First-principles data

Q: What does r2SCAN give for the (110) surface of SrLa4Se5 (I4/mmm) (9.1 Å film)?
A: The calculated energy band gap is 0.0 eV.